| compound | symmetry | case | method | result |
|---|---|---|---|---|
| NiPt | R-3m | uniaxially strained by -1.2% along [0001] | MEAM (force field) | energy difference ΔE with respect to the unstrained lattice 1.317 meV/atom; uniaxial stress (+ tensile, − compressive) -2.665 GPa |
| Co3Cu4 | R-3m | +1% biaxial strain in the (0001) plane | MEAM (force field) | energy difference ΔE with respect to the unstrained lattice 2.022 meV/atom; mean in-plane stress σ_∥ (positive = tensile) 2.733 GPa |
| RuSbAs | Pmn21 | +2% biaxial strain in the (010) plane, other dimensions held | PET-OMat-S (machine-learned potential) | energy difference ΔE with respect to the unstrained lattice 12.70 meV/atom; mean in-plane stress σ_∥ (positive = tensile) 4.913 GPa |
| NiAu | C2/m | -2% equibiaxial strain in (100) | EAM (force field) | energy difference ΔE with respect to the unstrained lattice 9.016 meV/atom; mean in-plane stress σ_∥ (positive = tensile) -5.382 GPa |
| ε-nickel nitride | - | -2% equibiaxial strain in (0001) | PET-OMat-S (machine-learned potential) | energy difference ΔE with respect to the unstrained lattice 6.403 meV/atom; mean in-plane stress σ_∥ (positive = tensile) -5.355 GPa |
| TaWCN | Pmm2 | -2% equibiaxial strain in (001) | MACE-MPA-0 (machine-learned potential) | energy difference ΔE with respect to the unstrained lattice 17.83 meV/atom; mean in-plane stress σ_∥ (positive = tensile) -13.83 GPa |
| Mn5FeSn2 | Amm2 | uniaxial [010] strain of +2%, laterally clamped | PET-OMat-S (machine-learned potential) | energy difference ΔE with respect to the unstrained lattice 4.177 meV/atom; uniaxial stress (+ tensile, − compressive) 4.723 GPa |
| WRuIrCo | Pmmm | uniaxial [100] strain of +1.5%, laterally clamped | MACE-MPA-0 (machine-learned potential) | energy difference ΔE with respect to the unstrained lattice 4.334 meV/atom; uniaxial stress (+ tensile, − compressive) 6.923 GPa |